Computed values

## a single Bi adatom at a B step (with a triangular microfacet) of Rh(111)
transition-state theory on r²SCAN+rVV10 with PBEsol's prefactor results
remark: this method missed its lab check on barriers; the slab's magnetism may be an artefact
periphery-diffusion hopping rate per path along the foot of the step at 25 °C: 390 s⁻¹
periphery-diffusion hopping rate per path along the foot of the step at 100 °C: 32000 s⁻¹
periphery-diffusion hopping rate per path along the foot of the step at 250 °C: 4.7e+06 s⁻¹
periphery-diffusion hopping rate per path along the foot of the step at 400 °C: 7.6e+07 s⁻¹

## single Ag adatom at a type-A step edge (square microfacet) of Al(111)
transition-state theory on PBEsol with r²SCAN+rVV10's prefactor results
remark: the same calculation in r2SCAN+rVV10 missed its lab check on barriers
periphery-diffusion hopping rate per path along the foot of the step at 25 °C: 1.5e+06 s⁻¹
periphery-diffusion hopping rate per path along the foot of the step at 100 °C: 2.8e+07 s⁻¹
periphery-diffusion hopping rate per path along the foot of the step at 250 °C: 7.6e+08 s⁻¹
periphery-diffusion hopping rate per path along the foot of the step at 400 °C: 4.8e+09 s⁻¹

## isolated In adatom at the B-type step (triangular microfacet) on Cu(111)
transition-state theory on RPBE with r²SCAN+rVV10's prefactor results
remark: the same calculation in r2SCAN+rVV10 missed its lab check on barriers
periphery-diffusion hopping rate per path along the foot of the step at 25 °C: 1.8e+09 s⁻¹
periphery-diffusion hopping rate per path along the foot of the step at 100 °C: 7.2e+09 s⁻¹
periphery-diffusion hopping rate per path along the foot of the step at 250 °C: 3.4e+10 s⁻¹
periphery-diffusion hopping rate per path along the foot of the step at 400 °C: 8.1e+10 s⁻¹

## a single Pt adatom at a B step (with a triangular microfacet) of Co(0001)
transition-state theory on r²SCAN+rVV10 with RPBE's prefactor results
remark: this method missed its lab check on barriers; the adatom is metastable, as it's lower once it enters or rearranges the surface
periphery-diffusion hopping rate per path along the foot of the step at 25 °C: 67000 s⁻¹
periphery-diffusion hopping rate per path along the foot of the step at 100 °C: 2e+06 s⁻¹
periphery-diffusion hopping rate per path along the foot of the step at 250 °C: 9.4e+07 s⁻¹
periphery-diffusion hopping rate per path along the foot of the step at 400 °C: 8e+08 s⁻¹

## single Zr adatom at a type-A step edge (square microfacet) of Ni(111)
transition-state theory on r²SCAN+rVV10 with RPBE's prefactor results
remark: this method missed its lab check on barriers
periphery-diffusion hopping rate per path along the foot of the step at 25 °C: 6.8e+09 s⁻¹
periphery-diffusion hopping rate per path along the foot of the step at 100 °C: 2.2e+10 s⁻¹
periphery-diffusion hopping rate per path along the foot of the step at 250 °C: 8.4e+10 s⁻¹

## isolated Al adatom at the B-type step (triangular microfacet) on Ir(111)
transition-state theory on r²SCAN+rVV10 results
remark: this method missed its lab check on barriers; the program warned about an electronic state
periphery-diffusion hopping rate per path along the foot of the step at 25 °C: 3.4e+07 s⁻¹
periphery-diffusion hopping rate per path along the foot of the step at 100 °C: 3.3e+08 s⁻¹
periphery-diffusion hopping rate per path along the foot of the step at 250 °C: 4.4e+09 s⁻¹
periphery-diffusion hopping rate per path along the foot of the step at 400 °C: 1.8e+10 s⁻¹

## single adsorbed Ru atom at a B step on Ru(0001) with a triangular microfacet and an ordered Ta in every third edge site
transition-state theory on RPBE with PBEsol's prefactor results
remark: the same calculation in r2SCAN+rVV10 missed its lab check on barriers; the added element's arrangement is assumed
periphery-diffusion hopping rate per path along the foot of the step at 25 °C: 9.6 s⁻¹
periphery-diffusion hopping rate per path along the foot of the step at 100 °C: 1800 s⁻¹
periphery-diffusion hopping rate per path along the foot of the step at 250 °C: 690000 s⁻¹
periphery-diffusion hopping rate per path along the foot of the step at 400 °C: 1.9e+07 s⁻¹